DFT results

Crystal; Space group; System; Functional; Remark; Surface energy [J/m²]
Au2Ag3; Immm; (001)-oriented surface, 21.5 Å thin film; LDA; doubtful: it includes the strain energy of another functional's geometry; 1.29
Ba4Sr2Ca3; C2/m; (010) surface, 4.7 Å film; PET-OMat-S (machine-learned potential); -; 0.31
weissbergite (TlSbS2); P-1; (100)-oriented surface, 8.6 Å thin film; PBEsol; -; 0.25
BaPtNiAl5; Imm2; (100)-oriented surface, 6.2 Å thin film; mBEEF; doubtful: it includes the strain energy of another functional's geometry; 1.23
CoAu5In4; Cm; (010)-oriented surface, 6.6 Å thin film; PBEsol; doubtful; 0.95
RuCoCu2; P4/mmm; (110) surface, 8.8 Å film; PET-OMat-S (machine-learned potential); -; 1.95
MgCd2STe2; P3m1; (11-20)-oriented surface, 11.0 Å thin film; PET-MAD-S 1.6+D3(BJ) (machine-learned potential); -; 0.40
In2MnNiO6; P2_1/c; (010)-oriented surface, 10.6 Å thin film; vdW-DF2; doubtful: it includes the strain energy of another functional's geometry; 1.20
Ca3NiAl3Si2; P-62m; (10-10)-oriented surface, 17.7 Å thin film; HISS; doubtful: it includes the strain energy of another functional's geometry; 1.15
ScW; P4/nmm; (101) surface, 11.8 Å film; HISS; doubtful: it includes the strain energy of another functional's geometry; 2.25
UBi2O6; P-3m1; (11-20)-oriented surface, 5.8 Å thin film; r2SCAN; -; 0.57
InAlPSb; P2_1/m; (001)-oriented surface, 9.7 Å thin film; HSE06; doubtful: it includes the strain energy of another functional's geometry; 0.29
TiIrCoAl; P4mm; (110)-oriented surface, 6.4 Å thin film; PBEsol; -; 2.00
YAgSe2; P-3m1; (11-20)-oriented surface, 12.1 Å thin film; LDA; doubtful: it includes the strain energy of another functional's geometry; 0.73
BeZnTe2; Cm; (010)-oriented surface, 6.2 Å thin film; HISS; doubtful: it includes the strain energy of another functional's geometry; 0.39
SmH2; Fm-3m; (111) surface, 9.4 Å film; r2SCAN; -; 0.57
Pt2Pd8Bi; C2/m; (100) surface, 6.9 Å film; HSEsol; doubtful: it includes the strain energy of another functional's geometry; 2.14
Ag2GeS3; Cc; (010) surface, 18.1 Å film; PBEsol; -; 0.36
CrCo2; Cmcm; (010) surface, 19.1 Å film; PBEsol; -; 3.46
WRu3; I4/mmm; (100)-oriented surface, 7.6 Å thin film; r2SCAN; -; 3.30
LaRhGe; C2/m; (001)-oriented surface, 10.4 Å thin film; HSE06; doubtful: it includes the strain energy of another functional's geometry; 0.84
ZrMoGe; Pnma; (001)-oriented surface, 12.4 Å thin film; r²SCAN+SOC; doubtful: it includes the strain energy of another functional's geometry; 2.29
BaCaO2; Pnma; (010) surface, 3.7 Å film; HSE06; -; 0.51
MgPdF4; Cmmm; (010)-oriented surface, 10.0 Å thin film; r2SCAN; -; 0.32
Sr2Cu; I4/mcm; (101)-oriented surface, 7.7 Å thin film; PET-MAD-S 1.6 (machine-learned potential); -; 0.44
Ca3Zn; Pnma; (010) surface, 14.9 Å film; PBEsol; -; 0.57
Ca3CuN2O; P4/mmm; (110)-oriented surface, 7.4 Å thin film; r2SCAN; -; 0.74
BaSrAg2Zn2; P-3m1; (11-20)-oriented surface, 9.2 Å thin film; PET-OMAD-S (machine-learned potential); -; 0.63
AuAsTe; Cm; (010)-oriented surface, 8.0 Å thin film; HSE06; doubtful: it includes the strain energy of another functional's geometry; 0.64
FrRuF6; R-3m; (11-20)-oriented surface, 12.2 Å thin film; PBEsol; -; 0.07
Pt3Ni7; Pmm2; (110)-oriented surface, 8.4 Å thin film; PBEsol; -; 2.04
Ir2Ni8Zn; C2/m; (001) surface, 10.9 Å film; HSE06; doubtful: it includes the strain energy of another functional's geometry; 0.84